First-principles data

With HSE06, we obtain for SrTeSe2 (P1) a calculated band gap with spin-orbit coupling of 0.81 eV. With r²SCAN + spin-orbit coupling, we obtain for holes in Ba2Ca2P2O (I4/mmm) (remark: The undoped crystal's own electrons and holes change the coefficient by 10 μV/K or more up to 10¹⁸ per cm³ at 900 K, and the second set's often at heavier doping and lower temperature too. Those values hang on the gap, and on giving electrons and holes the same relaxation time. r2SCAN usually makes a gap too narrow. HSE06 gives these bands a gap of 1.09 eV) a Seebeck coefficient at 300 K (doping 1e+21 per cm³) of 27 μV/K. With r²SCAN with HSE06 band edges, we obtain for interstitial O in NaGaO2 (Pna21) a unpaired electrons (charge +2) of 2. Calculations on the 197Au nuclear gamma resonance (NGR) spectrum of Sn2AuCuSe4 (Fmm2) with r²SCAN+rVV10 yield a quadrupole splitting (Au) of -4.65 mm/s, a field gradient Vzz (Au) of -43.6 ×10²¹ V/m² and a field gradient's asymmetry (Au) of 0.18.